Calculated properties

formula; case; theory; remark; net Cu deposition per ALD cycle at 100 °C [atoms/nm²]
thermal ALD of Cu on Cu(111) from [CuI]3, then SiH4; doses: 10 Pa for 2 s then 100 Pa for 10 s, with 5 s purges; a mean-field microkinetic model on rev-vdW-DF2 (worse than guessing on published processes); "this model missed its lab check; growth may be false or begin too cold, as the functionals may put it too far downhill; no growth of Cu, with solid Si favoured; growth may be false, as a reactant would probably just condense"; 0.085